Computed values

According to transition-state theory on r2SCAN+rVV10, the reaction O-H* + Ru(cymene)(chd) → O-Ru(cymene)(chd·H)* (Ru(cymene)(chd) = (1,3-cyclohexadiene)(p-cymene)ruthenium) at a full inhibitor layer of acetic acid (bound by AcOH + OH* → C2H3O2* + H2O; 0.7 per nm²) on methylated a-SiO₂ (SiOCH model) with 2.8 Si-CH₃ and 1.4 OH per nm² (1.45 nm² periodic slab, gas held at 10 Pa) (remark: not checked against measurements; from a constrained structure, not a true saddle; one patch of a glass that a learned potential made; the product can fall back, so it assumes a further step that takes 1 s; the slab may have a lower form; with estimated vibrations) has a log₁₀ of the net reaction rate per surface site (s⁻¹) at 150 °C, side reactions ignored of -18.0, a log₁₀ of the net reaction rate per surface site (s⁻¹) at 250 °C, side reactions ignored of -15.5 and a log₁₀ of the net reaction rate per surface site (s⁻¹) at 350 °C, side reactions ignored of -15.3.